Computed values

* gaseous Zn(OSiH3), name: (siloxo)zinc: ωB97M-V//ωB97X-D3(BJ) contribution of zinc 4s atomic orbitals to the molecular orbital that loses an electron on vertical ionization 69 %, contribution of oxygen 2p atomic orbitals to the molecular orbital that loses an electron on vertical ionization 14 %, proportion of the orbital losing an electron on vertical ionization that is not described by the free atoms' occupied shells 11 %, root-mean-square radius of the orbital emptied on vertical ionisation 1.8 angstrom
* first intermediate on the reaction profile for Y-O bond breaking in water with H₃PO₄ as the etchant (Y₂O₃ represented by the Y(OH)F(H₂O)-OY(OH)₂(H₂O) cluster), 3 further explicit waters, etchant at 1 mol/L, a path on which the metal first binds the new group; at this point: with the bond whole and a new group other than water on the metal: ωB97M-V/SMD//B3LYP-D4 WBI of the Y–O bond to the leaving group 0.46, charge of the central Y in Knizia's intrinsic atomic orbital scheme 1.47 e, q_IAO(leaving O) -0.82 e
* NH₂ adsorption complex on clean Rh(111), adsorbed as the whole molecule, 1.01 per square nanometre: vdW-DF2 (remark: the same calculation in r2SCAN+rVV10 missed its lab check) electronic adsorption energy ΔE_ads, exothermic negative -2.49 eV
* the gas-phase dissociative ionization e⁻ + Pt(MeCp)Me3 → Pt(MeCp)Me2⁺ + CH3 + 2 e⁻: r2SCAN-D4//ωB97X-D3(BJ) (remark: not checked against measurements) 0 K thermochemical threshold energy 8.66 eV
* Al₃Ti (space group I4/mmm), Co dopant on a Ti site, D0_22 structure: RPBE (remark: it's magnetic in only some functionals) on-site magnetic moment of the Co point defect, component along the net moment of the supercell 0.68 μB
* α-quartz SiO2 (space group P3221), Pt on Si's site, net spin 2 μB at charge 0 and 1 μB at charge -1: r²SCAN (remark: one vibration describes it poorly; such values missed their lab check) Huang–Rhys factor in charge state 0, starting from the geometry of charge state -1 39, effective vibrational energy ħΩ of the charge 0 state along the 0/-1 configuration coordinate 17 meV, Huang–Rhys factor in charge state -1, starting from the geometry of charge state 0 34, effective vibrational energy ħΩ of the charge -1 state along the 0/-1 configuration coordinate 21 meV, emission FWHM at 0 K for electron capture in charge state 0 0.50 eV, full width at half maximum of the emission band at 0 K for hole capture at charge -1 0.51 eV
* [110] asymmetric tilt GB, 90.0°, (-1 1 0)/(0 0 -1), in fcc Cu: RPBE (remark: not checked against measurements) grain boundary energy 0.55 J m-2
* previously adsorbate-free (110) face of rutile-structure TiO₂ in which 2 chlorine atoms take the place of each of 0.9 oxygen atoms per nm², reaction O(surface) + 2 HCl(g) → 2 Cl(surface) + H2O(g), lateral cell area of 1.15 nm²: r2SCAN+rVV10 (remark: not checked against measurements; a rebuilt layer, which a real surface needn't reach; sensitive to the slab's thickness) coverage-averaged reaction energy, 0 → this coverage -1.35 eV